ScGe [Pnma] / r²SCAN / lattice parameter along the a axis 7.484 Å / unit-cell parameter b 3.750 Å / c-axis length 5.426 Å
Fe2NiB2 [Immm] / PBEsol / average distance between Ni and its 4 nearest neighbours 1.997 Å
NbBC [P-6m2] / MS-B86bl / cell volume per atom 9.2 A^3/atom
scandium(III) selenide [P21/m], (010)-oriented surface, 3.8 Å thick film / r2SCAN+D3(BJ)-ATM / E_surf 0.59 J/m^2
Ti3Ni2AgAl15 [Cm] / HSE06 / density of states within about 0.4 eV of the Fermi energy 0.365 states/eV per atom / E_mix (ref. TiNiAl5 and TiAgAl5, both R3m) 11.08 meV/atom
In2GeSTe2 [P3m1] / PBEsol / density of states within about 0.4 eV of the Fermi energy 0.407 states/eV per atom
Ti3W [Cmcm], neutral Ti vacancy (14-fold site), 32-atom cell / PBEsol / density of states within about 0.4 eV of the Fermi energy 1.513 states/eV per atom
MnFeCoPd [P4mm] / r²SCAN (remark: doubtful: it relaxed to a cell whose proportions differ from the given one's by over 8%) / cell volume per atom 13.2 A^3/atom
ZnMoN2 [P63/mmc], (11-20)-oriented surface, 7.2 Å thick film / r²SCAN / E_surf 2.69 J/m^2
Ir2Rh9Co [P4/mmm] / r²SCAN (remark: not the ground state) / lattice parameter along the a axis 3.799 Å / c-axis length 11.34 Å
VTaGe [P-62m] / optPBE-vdW / net spin moment 0.36 μB per atom
SrAgVO4 [P21/m], neutral vanadium-on-Sr antisite defect, 28-atom supercell / r²SCAN (remark: doubtful) / total spin magnetic moment of the cell 3 μ_B
BaSn2O3 [Imma], (001)-oriented surface, 10.3 Å thick film / HSE12 / electron affinity 2.85 eV
Nb3MoCN2 [Immm] / PET-MAD-S 1.6 (machine-learned potential) / cell volume per atom 11.8 A^3/atom
Pt4Au5 [I4/mmm], neutral vacant Au site (next to 6 Au and 6 Pt), Pt-rich case, periodic cell with 27 atoms / r2SCAN+rVV10+SOC (remark: doubtful: it includes the strain energy of another functional's geometry) / E_f 1.38 eV
lithium cobalt phosphate [C2/c], neutral Co-on-Li antisite defect, 42-atom supercell / r2SCAN50 / calculated energy gap between occupied and unoccupied states 6.113 eV / total spin magnetic moment of the cell 20 μ_B / largest single-site spin moment (m_max) 2.779 μ_B
La2Sc2Ge2N [I4/mmm], (100) surface, 8.7 Å film / PET-OMat-S (machine-learned potential) / E_surf 1.06 J/m^2
TaVFe [P4/nbm] / HSE06 / cell volume per atom 14.0 A^3/atom
HfPdGa2 [Pnma], (100)-oriented surface, 6.5 Å thick film / HSE06 / calculated energy band gap 0.00 eV
NpRh3 [R-3m] / HISS / density of states within about 0.4 eV of the Fermi energy 0.552 states/eV per atom / spin polarisation near the Fermi level 2.43 % / largest single-site spin moment (m_max) 2.903 μ_B
Sn2PtS5Se [Cm], ultrathin sheet, number of layers: 1 / revTPSS (remark: doubtful: it includes the strain energy of another functional's geometry) / formation energy -0.45 eV atom⁻¹
Cs2ZrCl4Br2 [C2/m] / r²SCAN / cell volume per atom 33.2 A^3/atom
wurtz-stannite Ag2HgGeS4 [Pmn21] / HSE06 / cell volume per atom 23.3 A^3/atom
Cs4Na2Li2TeSe3 [Fmm2] / PBEsol / v_L (polycrystal) 2.782 km/s / aggregate shear-wave velocity V_S 1.515 km/s / Θ_D (elastic) 158.1 K